Calculated properties

[HSE06 hybrid DFT] diamond (C), Ge(C)–V(C) center, charge -1, spin 1/2, about C2h symmetry, nucleus: C with 4 C at 1.53 to 1.55 Å, 2.44 Å from the atom with the most spin, mean of 4 alike: ¹³C isotropic hyperfine parameter a_iso = 7.07 MHz, anisotropic ¹³C HFC A_aniso (A∥ = A_iso + 2A_aniso) = 1.82 MHz, spin density integrated over the atom's Voronoi cell = 0.012 electrons, s-projected spin magnetization within the atom's PAW sphere = 0.001 electrons, p-projected spin magnetization within the atom's PAW sphere = 0.008 electrons
[r²SCAN on HSE06 geometries] 4H-SiC, Moᵢ, 4H polytype, charge +1, spin 1/2, about C3v symmetry, nucleus: C with 4 Si at 1.88 to 1.99 Å and 1 Mo at 2.31 Å, 2.31 Å from the atom with the most spin, mean of 3 alike (remark: in a test radical the isotropic part was over 25% off the all-electron value): ¹³C isotropic hyperfine parameter a_iso = -5.05 MHz, anisotropic ¹³C HFC A_aniso (A∥ = A_iso + 2A_aniso) = 0.35 MHz